{"compound": "perovskite KTO(310) surface", "method": "r2SCAN", "surface energy [J/m²]": 1.13}
{"compound": "FeB-type hafnium monosilicide", "space_group": "Pnma", "system": "neutral hafnium vacancy", "method": "r2SCAN", "change of the net moment by a vacancy [μB]": 0.00}